Computed values

| Compound | System | Functional | Remark | Initial-state chemical shift of the O 1s binding energy from its mean in the defect-free film [eV] | Initial-state contribution to the O 1s binding energy shift, referenced to the same atom with no defect present [eV] |
|---|---|---|---|---|---|
| amorphous InGaZnO4 with a low mass density of 5.53 g cm⁻³ | O atom (bonded to 3 In and 1 Ga; 3.15 Å from the defect) at an O vacancy holding one H (charge +1; as H on metal; the missing O was bonded to 2 In and 1 Zn; nearest metals In at 2.1 Å, In at 2.1 Å, Zn at 2.7 Å, Zn at 3.6 Å and Zn at 3.6 Å) | r2SCAN | not checked against measurements; a learned potential made the glass; without the cell's charged background, about 0.2 eV higher per unit of positive charge; with the core hole its sign may differ | 0.34 | 0.11 |